{"formula": "WOF4(gas) + CH3OH(gas) → W(solid) + CO2(gas) + 4 HF(gas)", "xc": "rev-vdW-DF2", "remark": "this method missed its lab check, putting depositions too far uphill", "electronic energy of reaction [eV]": 2.89, "free energy change of the reaction at 200 °C, 1 bar of each gas [eV]": 0.92, "free energy change of the reaction at 300 °C, 1 bar of each gas [eV]": 0.54, "free energy change of the reaction at 400 °C, 1 bar of each gas [eV]": 0.16}